Crystal & Space group & Theory & Result \\
\hline
CsRb2CuO2 (cesium rubidium copper oxide) & No. 58 & r²SCAN+rVV10 & electron mass (along b) 0.42 m_e; electron mass (along a) 0.65 m_e; electron mass (along c) 0.72 m_e \\
ThV2O6 (thorium vanadium oxide) & No. 12 & r²SCAN+U & electron mass (at 15° from [101]) 3.5 m_e; electron mass (along b) 6.3 m_e; electron mass (at 15° from [10−1]) 7.7 m_e \\
ZnNiMnF6 & P-31c & r²SCAN+U & electron mass (in the ab plane) 0.48 m_e; electron mass (along c) 0.51 m_e \\
(C3H6O)(Br2) & No. 15 & r²SCAN+rVV10 & electron mass (along [101]) 0.71 m_e \\
NaTlFe2I8 (sodium thallium iron iodide) & No. 12 & r²SCAN+U+rVV10 & electron mass (along b) 14 m_e; electron mass (at 12° from [101]) 22 m_e; electron mass (at 22° from [10−1]) 34 m_e \\
Ba3Cu2PuO9 (barium copper plutonium oxide) & No. 12 & r²SCAN & electron mass (along b) 1.4 m_e; electron mass (at 4° from [101]) 2.5 m_e; electron mass (at 16° from [10−1]) 7.2 m_e \\
Y2MnO8As & No. 119 & r²SCAN+U & electron mass (in the ab plane) 17 m_e; electron mass (along c) 6.3 m_e \\
C2H6N8O5 & No. 2 & r²SCAN+rVV10 & electron mass (at 13° from the normal to the bc plane) 2.8 m_e; electron mass (at 9° from [01−1]) 6.6 m_e \\
vanadium dioxide (VO2) & No. 61 & r²SCAN+U & electron mass (along c) 0.71 m_e; electron mass (along b) 0.93 m_e; electron mass (along a) 3.9 m_e \\
C18H10Cl2N2O4 & No. 14 & r²SCAN+rVV10 & electron mass (along b) 2.0 m_e \\
Li6Cr2O7 (lithium chromium oxide) & No. 2 & r²SCAN+U & electron mass (at 7° from c) 4.4 m_e; electron mass (at 6° from a) 43 m_e \\
Sr3V5O12 & I41/acd & r²SCAN+U & electron mass (in the ab plane) 19 m_e; electron mass (along c) 26 m_e \\
CaN2Br2 & No. 12 & r²SCAN+rVV10 & electron mass (along a) 0.73 m_e; electron mass (along b) 1.0 m_e; electron mass (normal to the ab plane) 3.1 m_e \\
K2SrPbO4 & P2/m & r²SCAN & electron mass (at 11° from a) 0.35 m_e; electron mass (along b) 0.38 m_e; electron mass (at 11° from the normal to the ab plane) 0.49 m_e \\
C36H34O4 & No. 2 & r²SCAN+rVV10 & electron mass (at 32° from [111]) 0.64 m_e; electron mass (at 15° from b) 3.2 m_e; electron mass (at 25° from [10−1]) 4.5 m_e \\
Rb2CsSb2Cl9 & No. 164 & r²SCAN+rVV10 & electron mass (in the ab plane) 0.94 m_e; electron mass (along c) 0.59 m_e \\
LiBa3US6 (lithium barium uranium sulfide) & No. 167 & r²SCAN+rVV10 & electron mass (in the ab plane) 4.0 m_e; electron mass (along c) 3.9 m_e \\
CuBaSbTe3 & No. 11 & r²SCAN+rVV10 & electron mass (along b) 0.13 m_e; electron mass (normal to the bc plane) 0.36 m_e; electron mass (along c) 1.7 m_e \\
Gd3ScO6 (gadolinium scandium oxide) & No. 36 & r²SCAN & electron mass (along b) 3.4 m_e; electron mass (along c) 3.9 m_e; electron mass (along a) 6.8 m_e \\
C3H6IN3S2 & No. 15 & r²SCAN+rVV10 & electron mass (at 4° from c) 3.0 m_e; electron mass (along b) 3.3 m_e; electron mass (at 4° from the normal to the bc plane) 45 m_e \\
BaSr2H6 (barium strontium hydride) & No. 71 & r²SCAN & electron mass (along c) 0.50 m_e; electron mass (along a) 0.51 m_e; electron mass (along b) 0.62 m_e \\
Ag2P2O7 & No. 12 & r²SCAN & electron mass (along b) 4.4 m_e; electron mass (at 25° from the normal to the ab plane) 6.8 m_e; electron mass (at 25° from a) 28 m_e \\
C5H6F6O2 & P1 & r²SCAN+rVV10 & electron mass (at 15° from [1−11]) 0.85 m_e; electron mass (at 17° from a) 0.89 m_e; electron mass (at 14° from [011]) 6.1 m_e \\
GaBF4 & No. 62 & r²SCAN & electron mass (along b) 0.82 m_e; electron mass (along c) 0.96 m_e; electron mass (along a) 1.0 m_e \\
Mn2Ba2Sb2O & No. 194 & r²SCAN+rVV10 & electron mass (in the ab plane) 0.39 m_e; electron mass (along c) 1.1 m_e \\
Ba7HfB6O18 & No. 148 & r²SCAN & electron mass (in the ab plane) 0.79 m_e; electron mass (along c) 0.74 m_e \\
C8H11Br3Ti & P-1 & r²SCAN+rVV10 & electron mass (at 5° from the normal to the ab plane) 9.9 m_e; electron mass (at 12° from [110]) 26 m_e \\
Ba7Sr5Mo4N16 & P21 & r²SCAN & electron mass (along a) 0.70 m_e; electron mass (along b) 1.0 m_e; electron mass (along c) 19 m_e \\
KTeO2Br & No. 11 & r²SCAN & electron mass (along b) 0.39 m_e; electron mass (along [10−1]) 16 m_e; electron mass (at 6° from [101]) 23 m_e \\
BaPdThSe3 (barium palladium thorium selenide) & No. 63 & r²SCAN+rVV10 & electron mass (along a) 0.86 m_e; electron mass (along c) 1.6 m_e; electron mass (along b) 4.5 m_e \\
Y2AlCrO6 (yttrium aluminum chromium oxide) & No. 14 & r²SCAN+U & electron mass (along b) 4.6 m_e; electron mass (at 13° from the normal to the bc plane) 6.0 m_e; electron mass (at 13° from c) 7.9 m_e \\
C9H12N4S & P-1 & r²SCAN+rVV10 & electron mass (at 13° from [111]) 28 m_e; electron mass (at 4° from [10−1]) 48 m_e \\